Relaxed structures from a DFT study of As on Si's site at the perfect screw dislocation in Si (Fd-3m)

They can include metastable forms and reference structures, such as a clean host or a free molecule. Learned potentials proposed many of the starting structures, and made any amorphous part.

The defect in the dipole's cell (AsSi575, net moment 1 μB), relaxed in r2SCAN:
576
Lattice="20.3435 -18.8596 1.9249 19.8426 18.8596 -1.9245 0 0 15.3992" pbc="T T T"
Si 28.89 9.82 -0.947
Si 13.285 8.966 -0.694
Si 26.656 9.077 -0.73
Si 13.279 6.61 -0.628
Si 15.505 9.773 -0.559
Si 24.413 13.01 -0.574
Si 17.765 5.873 -0.463
Si 24.438 5.927 -0.529
Si 19.983 6.681 -0.451
Si 19.976 9.037 -0.495
Si 22.197 9.844 -0.535
Si 15.505 12.132 -0.53
Si 22.191 12.202 -0.486
Si 17.724 12.932 -0.45
Si 17.792 3.52 -0.322
Si 17.705 15.287 -0.318
Si 19.915 16.104 -0.294
Si 13.57 -0.452 0.05
Si 15.735 0.364 -0.029
Si 39.056 0.386 0.005
Si 19.845 18.455 -0.047
Si 5.593 0.442 0.082
Si 28.785 0.54 0.285
Si 24.647 -3.505 0.392
Si 13.504 -2.81 0.361
Si 5.483 2.786 0.36
Si 34.52 3.476 0.402
Si 26.868 -2.696 0.534
Si 32.3 2.659 0.537
Si 11.318 -3.699 0.647
Si 7.715 3.509 0.609
Si 11.306 -6.018 0.723
Si 7.709 5.884 0.703
Si 29.146 -6.67 0.834
Si 30.01 6.687 0.868
Si 30.018 9.043 0.935
Si 9.054 -6.681 1.048
Si 9.924 6.652 1.048
Si 9.926 9.016 0.967
Si 31.362 -5.902 1.178
Si 27.761 6.01 1.178
Si 12.162 9.76 1.187
Si 25.546 9.852 1.243
Si 31.357 -3.526 1.272
Si 27.745 3.691 1.254
Si 14.41 5.844 1.344
Si 25.546 12.216 1.303
Si 6.763 -2.663 1.38
Si 12.203 2.679 1.35
Si 16.633 6.642 1.435
Si 23.324 6.708 1.406
Si 16.629 8.998 1.381
Si 23.319 9.065 1.373
Si 18.849 9.803 1.428
Si 14.383 12.909 1.384
Si 4.545 -3.487 1.5
Si 33.588 -2.802 1.518
Si 25.563 2.795 1.532
Si 14.425 3.486 1.492
Si 21.105 5.902 1.482
Si 18.841 12.159 1.469
Si 21.058 12.966 1.462
Si 10.284 -0.547 1.605
Si 18.916 2.734 1.637
Si 21.128 3.546 1.615
Si 21.031 15.32 1.602
Si 33.481 -0.46 1.804
Si 25.502 0.436 1.84
Si 23.337 -0.382 1.916
Si 2.193 0.417 1.906
Si 12.404 0.355 1.884
Si 18.99 0.385 1.903
Si 35.701 0.362 1.908
Si 16.783 -0.431 1.954
Si 6.673 -0.338 2.03
Si 19.154 -16.122 2.187
Si 21.366 -15.306 2.205
Si 21.279 -3.54 2.207
Si 16.833 -2.784 2.186
Si 21.345 -12.951 2.336
Si 19.088 -6.7 2.339
Si 21.307 -5.894 2.348
Si 14.62 -3.587 2.292
Si 23.49 -2.724 2.252
Si 35.652 2.705 2.274
Si 4.358 3.575 2.287
Si 16.879 -12.218 2.38
Si 23.564 -12.148 2.409
Si 16.874 -9.86 2.429
Si 23.565 -9.79 2.44
Si 19.096 -9.056 2.383
Si 14.632 -5.941 2.424
Si 14.655 -13.02 2.475
Si 25.791 -6.628 2.511
Si 10.154 -2.771 2.514
Si 12.412 -9.084 2.631
Si 25.785 -8.984 2.576
Si 12.416 -6.737 2.636
Si 28.042 -3.496 2.577
Si 31.151 3.491 2.577
Si 28.028 -5.864 2.697
Si 8.811 2.868 2.656
Si 31.15 5.855 2.712
Si 28.803 0.561 2.808
Si 8.708 0.563 2.932
Si 28.891 9.837 2.912
Si 7.935 -5.864 3.04
Si 11.058 5.849 3.042
Si 32.511 -6.749 3.101
Si 28.904 2.867 3.089
Si 26.662 9.077 3.148
Si 7.946 -3.495 3.157
Si 30.252 -2.774 3.219
Si 11.059 3.483 3.183
Si 13.283 6.633 3.228
Si 26.66 6.72 3.162
Si 13.279 8.995 3.161
Si 24.438 5.933 3.33
Si 15.508 9.771 3.29
Si 22.193 9.837 3.312
Si 15.505 12.124 3.315
Si 24.41 12.999 3.265
Si 34.717 -3.595 3.436
Si 17.758 5.867 3.384
Si 19.978 6.675 3.395
Si 19.972 9.031 3.352
Si 22.189 12.194 3.361
Si 17.72 12.935 3.401
Si 36.928 -2.788 3.546
Si 3.396 -2.718 3.482
Si 15.564 2.698 3.474
Si 17.781 3.511 3.524
Si 24.453 3.578 3.456
Si 17.698 15.291 3.533
Si 22.245 2.767 3.562
Si 19.908 16.105 3.56
Si 26.77 -0.341 3.711
Si 3.237 -0.378 3.821
Si 36.875 -0.435 3.781
Si 15.607 0.356 3.83
Si 22.293 0.417 3.83
Si 39.08 0.384 3.835
Si 19.83 18.454 3.829
Si 13.381 -0.458 3.932
Si 20.103 -0.403 3.858
Si 5.403 0.437 3.9
Si 32.499 0.358 3.855
Si 22.491 -16.094 4.104
Si 18.027 -15.344 4.145
Si 17.952 -3.569 4.126
Si 20.164 -2.754 4.103
Si 30.383 -0.552 4.128
Si 24.637 -3.489 4.238
Si 13.49 -2.802 4.21
Si 5.469 2.795 4.212
Si 18.004 -12.987 4.283
Si 24.685 -12.931 4.337
Si 20.225 -12.18 4.271
Si 20.22 -9.822 4.31
Si 15.755 -6.725 4.336
Si 22.438 -6.659 4.298
Si 17.974 -5.924 4.258
Si 34.515 3.49 4.26
Si 13.537 -12.237 4.445
Si 15.756 -9.081 4.37
Si 22.442 -9.018 4.35
Si 24.661 -5.851 4.392
Si 26.856 -2.668 4.355
Si 32.296 2.68 4.407
Si 26.909 -12.15 4.506
Si 13.537 -9.884 4.509
Si 26.91 -9.795 4.517
Si 11.258 -3.523 4.462
Si 7.655 3.685 4.495
Si 11.265 -5.897 4.56
Si 7.668 6.004 4.569
Si 29.148 -6.687 4.687
Si 30.018 6.656 4.702
Si 29.139 -9.045 4.762
Si 9.929 9.024 4.819
Si 30.019 9.02 4.775
Si 9.049 -6.661 4.909
Si 9.921 6.666 4.894
Si 31.401 -6.025 5.012
Si 27.803 5.888 5.038
Si 31.416 -3.706 5.084
Si 27.808 3.514 5.132
Si 12.16 9.772 5.064
Si 25.531 9.874 5.091
Si 6.773 -2.695 5.201
Si 12.213 2.649 5.228
Si 14.409 5.831 5.192
Si 16.629 8.995 5.232
Si 23.313 9.067 5.224
Si 25.531 12.228 5.156
Si 14.391 12.89 5.236
Si 4.552 -3.503 5.338
Si 14.433 3.469 5.346
Si 21.097 5.906 5.331
Si 16.633 6.637 5.287
Si 23.315 6.71 5.258
Si 18.851 9.801 5.277
Si 18.846 12.158 5.315
Si 21.065 12.969 5.309
Si 33.602 -2.821 5.367
Si 25.579 2.787 5.381
Si 21.041 15.326 5.447
Si 8.688 0.532 5.454
Si 18.908 2.736 5.483
Si 21.118 3.551 5.463
Si 33.667 -0.464 5.687
Si 6.569 -0.371 5.734
Si 18.971 0.384 5.73
Si 25.689 0.443 5.657
Si 16.78 -0.434 5.758
Si 23.465 -0.374 5.758
Si 2.193 0.414 5.807
Si 35.827 0.361 5.764
Si 12.3 0.324 5.878
Si 19.161 -16.126 6.03
Si 16.826 -2.784 6.027
Si 21.373 -15.314 6.051
Si 14.615 -3.593 6.137
Si 21.29 -3.53 6.061
Si 23.507 -2.716 6.11
Si 35.671 2.7 6.113
Si 4.354 3.574 6.143
Si 21.351 -12.958 6.184
Si 16.881 -12.211 6.232
Si 19.098 -9.05 6.236
Si 19.093 -6.694 6.193
Si 21.314 -5.887 6.2
Si 14.659 -13.013 6.333
Si 23.57 -12.155 6.259
Si 16.877 -9.854 6.281
Si 23.564 -9.799 6.289
Si 14.631 -5.947 6.264
Si 25.791 -9.016 6.419
Si 12.407 -6.729 6.437
Si 25.786 -6.654 6.354
Si 28.007 -3.503 6.396
Si 8.819 2.755 6.362
Si 12.406 -9.086 6.452
Si 28.011 -5.87 6.539
Si 10.163 -2.88 6.508
Si 31.123 3.483 6.451
Si 30.357 -0.583 6.647
Si 31.135 5.853 6.569
Si 10.266 -0.575 6.783
Si 28.891 9.817 6.753
Si 7.917 -5.859 6.899
Si 30.256 -2.889 6.921
Si 11.041 5.846 6.885
Si 32.507 -6.734 6.997
Si 7.915 -3.494 7.037
Si 11.028 3.478 7.005
Si 26.653 6.727 6.963
Si 13.286 8.964 7.006
Si 26.656 9.076 6.97
Si 28.913 2.761 7.077
Si 13.279 6.609 7.072
Si 15.507 9.765 7.142
Si 24.413 13.01 7.126
Si 17.764 5.875 7.237
Si 24.439 5.927 7.171
Si 19.982 6.681 7.249
Si 19.975 9.037 7.205
Si 22.196 9.844 7.165
Si 15.509 12.121 7.17
Si 22.19 12.202 7.214
Si 17.726 12.927 7.249
Si 34.725 -3.622 7.275
Si 3.415 -2.72 7.324
Si 15.581 2.706 7.333
Si 24.451 3.572 7.3
Si 36.925 -2.793 7.404
Si 22.239 2.766 7.403
Si 17.792 3.521 7.379
Si 17.706 15.281 7.379
Si 19.915 16.101 7.405
Si 32.386 0.326 7.55
Si 22.293 0.414 7.635
Si 13.57 -0.452 7.75
Si 3.369 -0.377 7.68
Si 20.085 -0.403 7.685
Si 26.667 -0.372 7.703
Si 36.871 -0.443 7.674
Si 15.735 0.364 7.671
Si 39.06 0.383 7.709
Si 19.85 18.453 7.654
Si 5.593 0.442 7.782
Si 20.156 -2.754 7.949
Si 22.484 -16.092 7.965
Si 18.038 -15.34 7.99
Si 17.943 -3.564 7.973
Si 28.786 0.535 7.972
Si 18.011 -12.985 8.13
Si 20.229 -12.179 8.116
Si 22.438 -6.663 8.148
Si 17.966 -5.92 8.107
Si 24.646 -3.505 8.092
Si 13.504 -2.81 8.061
Si 5.483 2.787 8.06
Si 34.521 3.471 8.095
Si 24.687 -12.93 8.196
Si 20.222 -9.824 8.158
Si 15.751 -9.08 8.221
Si 22.443 -9.02 8.198
Si 15.746 -6.723 8.187
Si 24.661 -5.863 8.239
Si 26.868 -2.696 8.231
Si 32.305 2.644 8.23
Si 13.523 -12.227 8.296
Si 11.318 -3.699 8.347
Si 7.715 3.509 8.308
Si 26.903 -12.13 8.404
Si 13.523 -9.863 8.356
Si 26.907 -9.779 8.394
Si 11.306 -6.018 8.423
Si 7.709 5.884 8.403
Si 29.145 -6.673 8.531
Si 29.143 -9.036 8.614
Si 30.016 6.67 8.56
Si 30.021 9.031 8.631
Si 9.055 -6.684 8.749
Si 9.924 6.652 8.748
Si 9.926 9.016 8.667
Si 31.362 -5.913 8.876
Si 27.75 3.688 8.946
Si 27.763 6.007 8.876
Si 12.162 9.758 8.887
Si 25.546 9.851 8.942
Si 31.355 -3.539 8.961
Si 12.203 2.679 9.05
Si 14.41 5.844 9.044
Si 25.545 12.215 9.002
Si 6.763 -2.662 9.08
Si 16.633 6.643 9.137
Si 23.324 6.708 9.106
Si 16.628 8.999 9.085
Si 23.319 9.065 9.073
Si 18.849 9.803 9.129
Si 14.386 12.899 9.084
Si 4.545 -3.487 9.2
Si 33.598 -2.86 9.201
Si 25.567 2.794 9.231
Si 14.425 3.486 9.192
Si 21.105 5.902 9.182
Si 18.842 12.158 9.17
Si 21.059 12.966 9.162
Si 10.284 -0.547 9.305
Si 18.916 2.735 9.337
Si 21.128 3.546 9.315
Si 21.031 15.319 9.302
Si 33.526 -0.527 9.422
Si 25.509 0.435 9.541
Si 23.342 -0.382 9.619
Si 2.196 0.416 9.607
Si 12.404 0.355 9.584
Si 18.99 0.385 9.603
Si 35.714 0.359 9.608
Si 16.783 -0.431 9.654
Si 6.673 -0.338 9.73
Si 19.151 -16.125 9.886
Si 21.363 -15.307 9.906
Si 21.28 -3.54 9.907
Si 16.832 -2.784 9.886
Si 21.345 -12.951 10.036
Si 19.088 -6.7 10.039
Si 21.307 -5.894 10.048
Si 14.62 -3.588 9.992
Si 23.491 -2.724 9.951
Si 35.645 2.701 9.971
Si 4.358 3.576 9.986
Si 16.879 -12.22 10.079
Si 23.564 -12.147 10.109
Si 16.873 -9.862 10.128
Si 23.566 -9.788 10.14
Si 19.095 -9.057 10.083
Si 14.632 -5.943 10.123
Si 14.655 -13.025 10.171
Si 25.794 -6.624 10.21
Si 10.154 -2.771 10.214
Si 12.412 -9.088 10.329
Si 25.787 -8.981 10.275
Si 12.416 -6.739 10.334
Si 28.047 -3.487 10.274
Si 31.147 3.485 10.27
Si 28.034 -5.859 10.396
Si 8.811 2.869 10.355
Si 31.152 5.851 10.416
Si 28.808 0.571 10.491
Si 8.708 0.563 10.632
Si 28.892 9.833 10.607
Si 7.934 -5.864 10.738
Si 11.058 5.85 10.742
Si 32.512 -6.751 10.801
Si 28.9 2.872 10.791
Si 26.663 9.076 10.847
Si 7.946 -3.495 10.856
Si 30.267 -2.776 10.914
Si 11.06 3.484 10.883
Si 13.283 6.634 10.928
Si 26.661 6.718 10.86
Si 13.279 8.996 10.863
Si 24.439 5.932 11.029
Si 15.507 9.776 10.994
Si 22.194 9.837 11.012
Si 15.503 12.132 11.023
Si 24.41 12.999 10.965
Si 34.725 -3.607 11.134
Si 17.758 5.867 11.085
Si 19.978 6.675 11.095
Si 19.973 9.031 11.053
Si 22.189 12.194 11.061
Si 17.721 12.936 11.102
Si 36.932 -2.795 11.243
Si 3.396 -2.718 11.182
Si 15.564 2.698 11.174
Si 17.781 3.511 11.224
Si 24.455 3.578 11.154
Si 17.698 15.292 11.235
Si 22.246 2.767 11.262
Si 19.908 16.106 11.26
Si 26.78 -0.343 11.416
Si 3.24 -0.378 11.522
Si 36.879 -0.443 11.481
Si 15.607 0.356 11.529
Si 22.294 0.416 11.53
As 32.516 0.377 11.525
Si 39.083 0.383 11.534
Si 19.83 18.455 11.53
Si 13.381 -0.458 11.631
Si 20.104 -0.403 11.557
Si 5.405 0.438 11.601
Si 22.491 -16.094 11.803
Si 18.024 -15.349 11.846
Si 17.952 -3.569 11.826
Si 20.164 -2.755 11.803
Si 30.351 -0.553 11.842
Si 24.638 -3.489 11.937
Si 13.49 -2.802 11.91
Si 5.47 2.796 11.911
Si 18.001 -12.991 11.983
Si 24.686 -12.93 12.036
Si 20.223 -12.182 11.97
Si 20.219 -9.824 12.01
Si 15.755 -6.726 12.035
Si 22.439 -6.659 11.997
Si 17.973 -5.924 11.958
Si 34.526 3.494 11.965
Si 13.537 -12.239 12.142
Si 15.756 -9.083 12.069
Si 22.442 -9.018 12.05
Si 24.662 -5.851 12.091
Si 26.86 -2.67 12.056
Si 32.281 2.764 12.144
Si 26.909 -12.149 12.206
Si 13.537 -9.885 12.208
Si 26.911 -9.793 12.217
Si 11.258 -3.524 12.161
Si 7.655 3.686 12.195
Si 11.265 -5.898 12.258
Si 7.669 6.005 12.268
Si 29.15 -6.683 12.386
Si 30.017 6.661 12.403
Si 29.141 -9.042 12.462
Si 9.93 9.027 12.518
Si 30.017 9.023 12.474
Si 9.05 -6.664 12.606
Si 9.922 6.668 12.593
Si 31.403 -6.023 12.712
Si 27.802 5.891 12.74
Si 31.414 -3.703 12.787
Si 27.807 3.516 12.835
Si 12.16 9.777 12.764
Si 25.532 9.874 12.79
Si 6.772 -2.694 12.899
Si 12.213 2.649 12.927
Si 14.409 5.832 12.892
Si 16.629 8.997 12.933
Si 23.314 9.066 12.924
Si 25.532 12.227 12.855
Si 14.384 12.916 12.939
Si 4.552 -3.503 13.037
Si 14.433 3.469 13.045
Si 21.098 5.906 13.03
Si 16.632 6.638 12.987
Si 23.315 6.71 12.957
Si 18.851 9.803 12.977
Si 18.846 12.16 13.017
Si 21.066 12.97 13.01
Si 33.6 -2.821 13.055
Si 25.578 2.786 13.081
Si 21.041 15.327 13.147
Si 8.689 0.533 13.153
Si 18.908 2.735 13.182
Si 21.119 3.551 13.162
Si 33.672 -0.472 13.42
Si 6.57 -0.371 13.434
Si 18.97 0.384 13.429
Si 25.693 0.442 13.358
Si 16.78 -0.434 13.457
Si 23.466 -0.374 13.457
Si 2.194 0.414 13.506
Si 35.832 0.37 13.454
Si 12.301 0.324 13.577
Si 19.161 -16.127 13.73
Si 16.825 -2.785 13.726
Si 21.373 -15.315 13.75
Si 14.615 -3.593 13.836
Si 21.291 -3.531 13.761
Si 23.508 -2.717 13.809
Si 35.672 2.705 13.822
Si 4.355 3.574 13.842
Si 21.35 -12.959 13.883
Si 16.88 -12.212 13.933
Si 19.098 -9.051 13.935
Si 19.093 -6.694 13.892
Si 21.314 -5.887 13.9
Si 14.653 -13.007 14.036
Si 23.57 -12.155 13.959
Si 16.875 -9.854 13.981
Si 23.565 -9.798 13.989
Si 14.631 -5.947 13.963
Si 25.792 -9.015 14.119
Si 12.407 -6.728 14.136
Si 25.787 -6.653 14.054
Si 28.009 -3.501 14.098
Si 8.82 2.756 14.062
Si 12.406 -9.085 14.151
Si 28.013 -5.868 14.239
Si 10.163 -2.881 14.207
Si 31.106 3.518 14.182
Si 31.131 5.881 14.279
Si 30.368 -0.575 14.365
Si 10.266 -0.575 14.482
Si 7.918 -5.86 14.597
Si 30.257 -2.884 14.626
Si 11.042 5.846 14.584
Si 32.506 -6.727 14.699
Si 7.915 -3.495 14.735
Si 11.028 3.478 14.705
Si 26.652 6.728 14.664
Si 28.904 2.765 14.784
Si 34.716 -3.587 14.991
Si 3.415 -2.72 15.023
Si 15.581 2.705 15.032
Si 24.45 3.572 15
Si 36.925 -2.785 15.104
Si 22.238 2.766 15.102
Si 32.392 0.34 15.26
Si 22.29 0.413 15.332
Si 3.369 -0.377 15.38
Si 20.083 -0.404 15.383
Si 26.668 -0.371 15.405
Si 36.864 -0.436 15.377
Si 20.156 -2.754 15.648
Si 22.485 -16.092 15.664
Si 18.041 -15.338 15.69
Si 17.944 -3.564 15.672
Si 18.01 -12.984 15.831
Si 20.229 -12.179 15.816
Si 22.438 -6.663 15.847
Si 17.966 -5.92 15.807
Si 24.687 -12.93 15.895
Si 20.222 -9.824 15.858
Si 15.751 -9.078 15.921
Si 22.443 -9.02 15.898
Si 15.746 -6.721 15.886
Si 24.662 -5.863 15.939
Si 13.524 -12.22 16.001
Si 26.903 -12.129 16.104
Si 13.522 -9.857 16.057
Si 26.908 -9.778 16.094
Si 29.144 -9.034 16.314
